Calculated properties

Ga2SeS (space group P63mc, no. 186) by HSE06 hybrid DFT → computed band gap E_g 2.05 eV
Y2Tl (space group P63/mmc) by r2SCAN+rVV10 → maximum local magnetic moment 0.39 Bohr magnetons, magnetization 0.13 T, modulus of the electron spin polarization P(E_F) 80 %, energy by which FM order is favored over the best competing order 22 meV per magnetic atom